Simulation summary

Compound  Symmetry  Case  Functional  Result  lab value
orthorhombic ordered CdS0.2Se0.8  Imm2  -  DFT-r2SCAN  a-axis length 4.301 angstrom; unit cell dimension b 21.52 angstrom; c-axis lattice parameter 6.076 angstrom; calculated density 5.375 g/cc; mean nearest-neighbour (NN) spacing 2.611 angstrom; closest atom–atom distance 2.553 angstrom  -
orthorhombic NbMo2Al  Ama2  Ti substituting for Nb (TiNb), 12.5% Ti substitution  DFT-PBEsol  a-axis length 5.002 angstrom; unit cell dimension b 7.033 angstrom; c-axis lattice parameter 7.054 angstrom; average bond length at the dopant site (14 nearest neighbors) 2.893 angstrom; change in cell volume per atom -0.419 %  -
hexagonal RbSn2AsBr2  P-6m2  -  DFT-PBEsol  a-axis length 4.204 angstrom; c-axis lattice parameter 12.20 angstrom  -
MoN  P63/mmc  -  DFT (LDA)  a-axis length 2.820 angstrom; c-axis lattice parameter 11.26 angstrom; calculated density 9.420 g/cc; mean nearest-neighbour (NN) spacing 2.137 angstrom; closest atom–atom distance 2.122 angstrom  MoN (phase not stated): density = 9180 kg/m³